Computed values

Task: estimate the WC result for the (110) face of Zr2MoAu intermetallic [P4/mmm, tetragonal] (9.6 Å film).
Answer: density of states within about 0.2 eV of the Fermi level 0.950 states/eV per atom

Task: estimate the HISS result for the (100) surface of La4HfAs5 [I4] (4.7 Å film) (remark: doubtful: it includes the strain energy of another functional's geometry).
Answer: surface energy 1.10 J/m2

Task: estimate the PBEsol result for Sn2HfZrS6 [Pmc21].
Answer: electron effective mass 0.66 m_e

Q: What does PBEsol give for the (10-10) face of CaMgPt2Al2 intermetallic [P-3m1, trigonal] (11.4 Å film) (remark: doubtful)?
A: The density of states within about 0.2 eV of the Fermi level is 0.490 states/eV per atom.

Task: estimate the PBEsol result for a K_Sr center in Sr2Pt3Sn intermetallic [R-3m, rhombohedral] (1 in 8).
Answer: substitution energy 1.44 eV

Task: estimate the HSE06 result for W2O3I2Br2 [P1, triclinic] (remark: doubtful: it includes the strain energy of another functional's geometry).
Answer: energy of mixing from W2O3I4 and W2O3Br4 in the C2/m structure -3.045 meV/atom

Task: estimate the rev-vdW-DF2 result for Sb2AsSe2 [C2/m, monoclinic].
Answer: density of states within about 0.4 eV of the Fermi level 0.122 states/eV per atom

Task: estimate the HSE12 result for the (11-20) face of Ag4CuIn intermetallic [P3m1, trigonal] (5.9 Å film).
Answer: calculated band gap 0.00 eV

Q: What does r2SCAN give for the (001) face of TiPd2 intermetallic [I4/mmm, tetragonal] (8.6 Å film)?
A: The calculated band gap is 0.00 eV.

Q: What does r2SCAN give for the (110) surface of HfTi3Pd2 [P4mm] (8.8 Å film)?
A: The calculated band gap is 0.00 eV.

Q: What does PBEsol give for Ru2CoNi2Al3 intermetallic [R3m, rhombohedral]?
A: The calculated band gap is 0.00 eV.

Q: What does r2SCAN give for TaPdCu4 [F-43m]?
A: The density of states within about 0.4 eV of the Fermi level is 0.448 states/eV per atom.